Calculated properties

Crystal  Space group  System  Method  Remark  Result
interstitial H near the interface of Al2O3 on GaN(0001)  -  0.8 Å into the GaN from interface 2, the N face, (000-1), of GaN against Al2O3, bonded to 1 N at charge +1, bonded to 3 Al at charge -1  r2SCAN  one site in one model; one charge is only metastable; the H stays a proton, with its electrons on the stack's own atoms; the same calculation in HSE06 missed its lab check  transition level above valence band of GaN (+1/0) 3.83 eV
substitutional N on the C site in the Ti3AlC(001)/m-HfO2(001)/Ti3AlC(001) metal–insulator–metal stack  -  6-fold Ti-coordinated site in the electrode, 2.1 Å from interface 1, 7.5×10¹³ cm⁻²  HSE06  one site in one model; run without spin  Bader charge of the N atom -2.08 e
hydrogenated amorphous silicon nitride (SiN:H) with 20% H (modelled as Si44N62H26)  -  one CO2 molecule, at one cell's lowest site, centred 2.11 Å from the nearest atom of the undisturbed glass, closest contact O to H 2.07 Å, at rest  r2SCAN+rVV10  the glass is a bond-switching model; for the intact gas, which may also react with the glass  Bader charge of the molecule -0.07 e; longest bond length in the molecule 1.172 Å; largest displacement of an atom of the glass 0.57 Å; strain energy of the glass 0.12 eV
amorphous Ga-Zn oxide (Ga:Zn = 5:1)  -  Zn atom (bonded to 4 O; 3.46 Å from the defect) at an O vacancy holding one H (charge +1; as H on metal; the missing O was bonded to 2 Ga and 1 Zn; nearest metals Ga at 1.9 Å, Ga at 2.0 Å, Ga at 3.2 Å, Ga at 3.3 Å and Zn at 3.5 Å)  r2SCAN  such values missed their lab check; a learned potential made the glass  quadrupole coupling C_Q of ⁶⁷Zn 40.0 MHz; field-gradient asymmetry η 0.51
MgCl2 surface with (10-14) orientation  -  ligand transfer Cl* + Hacac → acac* + HCl, which hands acac to a top Mg atom (originally bonded to 5 Cl), 1.56 nm² surface cell  r2SCAN+rVV10  the saddle may be that of another motion  zero-point correction to the activation barrier (from the adsorbed state) -0.12 eV; zero-point correction to the transition-state energy (relative to the separated reactants) -0.11 eV
otherwise H-terminated Si(001)-(2×1)  -  reaction SiH2Cl2(g) → SiH2Cl* + Cl* (dissociative adsorption; SiH2Cl goes to the P atom and Cl to the Si atom) at the two atoms of one dimer (bare Si and bare P), 2.36 nm² surface cell  transition-state theory on rev-vdW-DF2//r2SCAN+rVV10  r2SCAN+rVV10 missed its lab check on barriers; a barrierless path may exist  log10 of the rate constant of crossing the barrier in s⁻¹ (from the adsorbed state, 800 °C) 7.8; log10 of the rate constant of crossing the barrier in s⁻¹ (from the adsorbed state, 1000 °C) 8.5
amorphous InGaZnO_x (In/Ga/Zn molar ratio 3/1/1)  -  In atom (with a share of the trapped electrons; neighbours O at 2.24, 2.31, 2.34, 2.36 and 2.47 Å; nearest metal Zn at 3.04 Å; 3.02 Å from the defect) at interstitial H (charge -1; as a hydroxyl; nearest metals In at 2.7 Å, In at 2.7 Å, In at 3.0 Å, In at 3.3 Å and In at 3.5 Å)  r2SCAN  not checked against measurements; a learned potential made the glass; it may ionize in a larger cell; metals trap two of the electrons, and in HSE06 such forms are almost never as stable as charge +1; without the cell's charged background, about 0.2 eV higher per unit of positive charge; with the core hole its sign may differ  initial-state In 1s binding-energy shift (relative to its element's mean in the defect-free film) 0.22 eV; initial-state In 1s binding-energy shift (relative to the same atom without the defect) 0.15 eV
perovskite-structured BaTiO3  -  epitaxial (001) film, 0% in-plane biaxial strain, R3m symmetry, axes a_pc ≤ b_pc  r2SCAN+rVV10  not checked against measurements  mean polar displacement of Ti along a 0.106 Å; mean polar displacement of Ti along b 0.106 Å; mean polar displacement of Ti along c 0.108 Å
one He atom on free-standing graphene with a six-atom hole (one ring)  -  -  RPBE-D3(0) on r2SCAN+rVV10 geometries  r2SCAN+rVV10 missed its lab check on the few such cases measured; partly strain, at r2SCAN+rVV10's lattice constant  energy relative to the free gas (at the transition state for passing through) 0.115 eV; barrier to pass through the sheet from its physisorption well 0.143 eV
amorphous In-Ga-Zn oxide (In:Ga:Zn = 4:2:3)  -  O atom (bonded to 3 In and 1 Zn at 2.10 to 2.17 Å), defect-free, quenched sample 3  HSE06 on r2SCAN geometries  such values missed their lab check; a learned potential made the glass  quadrupole coupling C_Q of ¹⁷O 2.94 MHz
methylated amorphous SiO2 with 2.8 Si-CH3/nm² and 1.4 OH/nm² (model of SiOCH)  -  full inhibitor layer of ethanol (bound by EtOH → C2H5O* + H*, opening a bond of the surface), 1.45 nm² supercell, coverage of 3.4 molecules/nm²  rev-vdW-DF2//r2SCAN+rVV10  r2SCAN+rVV10 missed its lab check on layers' densities and losses; one patch of a glass that a learned potential made; sensitive to the site; the slab may have a lower form; this layer may not form  mean reaction energy per molecule -0.78 eV; reaction energy of putting back the most weakly held molecule -0.74 eV
2×1-reconstructed Si(100) with both atoms of each dimer terminated by one H apiece  -  reaction Si-H* + BuPO3H2 → Si-O2P(OH)Bu* + H2 (BuPO3H2 = butylphosphonic acid), 1.18 nm² supercell  r2SCAN+rVV10  not checked against measurements  reaction energy (from the separated reactants to the adsorbed products) -1.05 eV; reaction energy (from the separated reactants to the separated products) -1.00 eV; desorption energy of the gaseous product 0.06 eV
α-silicon nitride  -  Ba on the Si site (Ba_Si), 6c Wyckoff site, 4 N neighbors, mean distance 1.74 Å  DD-RSH-CAM  a charge may not be stable  zero phonon line (electron capture at charge -1) 3.65 eV; relaxation energy (electron capture at charge -1) 0.96 eV; mean phonon energy (electron capture at charge -1) 92 meV; lower bound on the Huang Rhys factor (electron capture at charge -1) 10.5; classical barrier to nonradiative capture (electron capture at charge -1) 1.88 eV; emission peak if radiative (electron capture at charge -1) 2.69 eV
LuPd2Si2  I4/mmm, no. 139  -  r2SCAN  not checked against measurements  Fermi surface area summed over both spins 27.7 Å⁻²; mean Fermi velocity 7.09 ×10⁵ m/s; density of states at the Fermi level 0.415 states/(eV atom)
amorphous InGaO_x (In/Ga = 1/1)  -  O atom (bonded to 1 In and 2 Ga; 3.34 Å from the defect) at an O vacancy holding two H (charge +2; as one H on metal and a hydroxyl; the missing O was bonded to 2 In and 1 Ga; nearest metals Ga at 1.9 Å, In at 2.3 Å, In at 2.3 Å, Ga at 3.6 Å and In at 3.7 Å)  LAK on r2SCAN geometries  such values missed their lab check; a learned potential made the glass  quadrupole coupling C_Q of ¹⁷O 4.86 MHz
amorphous InGaO_x (In/Ga = 1/2)  -  O atom (bonded to 1 In and 2 Ga; 3.57 Å from the defect) at interstitial H (charge -1; as a hydroxyl; nearest metals Ga at 2.3 Å, Ga at 2.6 Å, Ga at 2.7 Å, In at 2.8 Å and Ga at 3.1 Å)  HSE06 on r2SCAN geometries  such values missed their lab check; a learned potential made the glass; metals trap two of the electrons, and in HSE06 such forms are almost never as stable as charge +1; includes a lasting rearrangement of the glass; the sign means little, as η is near 1  quadrupole coupling C_Q of ¹⁷O 3.42 MHz
CH2C(CH2)NH2 adsorbed on Ni-terminated δ-Ni2Si(100) (axes b < a < c)  -  -  rev-vdW-DF2  -  shortest bond from adsorbate C to surface Ni 2.02 Å; shortest bond from adsorbate N to surface Ni 2.07 Å; longest C-C bond length within the adsorbate 1.46 Å; C-N bond length within the adsorbate 1.46 Å
fluorinated α-Al2O3 (0001) surface with an F coverage of 10.2 nm⁻²  -  reaction Al(Me2amd)* + 2 F* → Al vacancy + AlF2(Me2amd)(g) (Me2amd = N,N'-dimethylacetamidinate) at a top Al atom (originally bonded to 3 F and 3 O), with surface reconstruction, 1.37 nm² surface cell  HSE06-D3(BJ)//r2SCAN+rVV10  not checked against measurements; the starting site has a lower form; the surface has many rebuilt forms, and lower ones may exist  desorption energy of the etch product 5.37 eV
non-crystalline InGaZnO4 formed by cooling at 3 kelvin per picosecond  -  Ga atom (bonded to 4 O; 3.08 Å from the defect) at interstitial H (charge -1; as H on metal; nearest metals Ga at 1.6 Å, Zn at 2.0 Å, Zn at 2.4 Å, Ga at 3.1 Å and Zn at 3.1 Å)  LAK on r2SCAN geometries  such values missed their lab check; a learned potential made the glass; usually not the lowest form at this charge  quadrupole coupling C_Q of ⁷¹Ga 18.6 MHz
wurtzite AlN  P63mc  Cd on Al's site, net spin 2 μB at charge +1 and 1 μB at charge 0  HISS  -  mass-weighted displacement ΔQ between the charge states (+1/0) 1.34 amu^½ Å; largest displacement of an atom between the charge states (+1/0) 0.10 Å
unsupported (111) nanosheet comprising 5 cationic layers of m-ZrO2 (P21/c)  -  exchange of one O for 2 Cl on both faces, 1 per face per 49 Å² cell  r2SCAN+rVV10  not checked against measurements  mean bond length of Cl bound to 1 cation (at the face with the higher vacuum level) 2.41 Å; mean Bader charge of Cl bound to 1 cation (at the face with the higher vacuum level) -0.64 e; mean bond length of Cl bound to 2 cations (at the face with the higher vacuum level) 2.63 Å; mean Bader charge of Cl bound to 2 cations (at the face with the higher vacuum level) -0.71 e; mean bond length of O bound to 2 cations (at the face with the higher vacuum level) 1.97 Å; mean Bader charge of O bound to 2 cations (at the face with the higher vacuum level) -1.20 e
Na–Ta pair (neutral atoms, isolated)  -  ΔE = E_pair − ΣE_atom, lowest electronic state identified  scalar-relativistic MP2  not checked against measurements; lacks spin-orbit coupling, which matters here  interaction energy (0.9 Å apart) 138.6 eV; interaction energy (1 Å apart) 91.45 eV; interaction energy (1.1 Å apart) 61.33 eV; interaction energy (1.2 Å apart) 41.28 eV; interaction energy (1.3 Å apart) 27.25 eV; interaction energy (1.4 Å apart) 18.20 eV
Si(nPr)Cl3 adsorbed on bare Ru(0001)  -  coverage 0.99 per nm², intact  r2SCAN+rVV10  at best metastable, as a reacted form is lower in r2SCAN+rVV10  shortest bond from adsorbate Cl to surface Ru 2.60 Å; largest change in Si-Cl bond length on adsorption 0.031 Å; largest change in C-H bond length on adsorption 0.011 Å
Ir substituted at the Ta position in non-crystalline Ta2N  -  mean of the per-site values  RPBE on r2SCAN geometries  not checked against measurements; a learned potential made the glass; some hops don't start from their lowest state; some hops differ from the host atom's; only 2 sites gave a value; sites were chosen for an easy hop of the host's atom  binding energy to a neighbouring Ta vacancy (positive if they attract) 0.43 eV